cubic InPd$_2$Y [Fm$\bar{3}$m, #225] by DFT (PBEsol) => crystal density 9.23 g/cm3, E$_{hull}$ (compound itself excluded from the hull) -12 meV per atom, electronic density of states at the Fermi level N(E$_F$) 0.50 per eV per atom
tetragonal BeHgSe$_2$ [I$\bar{4}$2d, #122] by r2SCAN meta-GGA => crystal density 6.82 g/cm3, E$_{hull}$ (compound itself excluded from the hull) 30 meV per atom, energy of cohesion 2.90 eV per atom
Ca2(O2)F2 [Cmce] by r2SCAN meta-GGA => crystal density 3.34 g/cm3, E$_{hull}$ (compound itself excluded from the hull) 132 meV per atom, energy of cohesion 5.01 eV per atom
cubic TaTi$_7$N$_8$ [Fm$\bar{3}$m, #225] by DFT (PBEsol) => crystal density 6.90 g/cm3, E$_{hull}$ (compound itself excluded from the hull) 20 meV per atom, electronic density of states at the Fermi level N(E$_F$) 0.39 per eV per atom
ScPdZn2 [Fm-3m] by r2SCAN meta-GGA => crystal density 7.58 g/cm3, energy of cohesion 3.33 eV per atom, electronic density of states at the Fermi level N(E$_F$) 0.372 per eV per atom
Ti4Zn3Al [Pmmm] by r2SCAN meta-GGA => crystal density 5.53 g/cm3, E$_{hull}$ (compound itself excluded from the hull) -1 meV per atom, energy of cohesion 3.65 eV per atom, electronic density of states at the Fermi level N(E$_F$) 0.46 per eV per atom
Ag3AsSe4 [P21], no spin by r²SCAN+rVV10 => crystal density 6.18 g/cm3, energy of cohesion 3.00 eV per atom
chalcopyrite MgSiP2 [I-42d] by r2SCAN meta-GGA => crystal density 2.28 g/cm3, E$_{hull}$ (compound itself excluded from the hull) -77 meV per atom, energy of cohesion 3.81 eV per atom; vs experimental value: density 2.296 g/cm³ (chalcopyrite, X-ray)